DFT results

DD-PBE0 on HSE06 geometries gives C on N's site next to a vacancy of N in wurtzite AlN [P63mc] (charge +1, spin 1/2, about Cs symmetry, nucleus: Al with 2 N at 1.84 Å and 1 C at 1.85 Å, 3.47 Å from the atom with the most spin) (remark: the isotropic part lacks core polarization) an isotropic ²⁷Al hyperfine coupling a of -21.6 MHz and an axial ²⁷Al hyperfine coupling b (A∥ = a + 2b) of 3.87 MHz.

PBEsol on HSE06 geometries gives the C-vacancy pair (C_Al–v_Al) in α-aluminum oxide (charge +1, spin 3/2, about C1 symmetry, nucleus: Al with 6 O at 1.83 to 1.98 Å, 1.87 Å from the atom with the most spin) (remark: a state with opposed spins is lower; the ground state is unsure; the isotropic part lacks core polarization) an isotropic ²⁷Al hyperfine coupling a of -6.79 MHz and an axial ²⁷Al hyperfine coupling b (A∥ = a + 2b) of 0.27 MHz.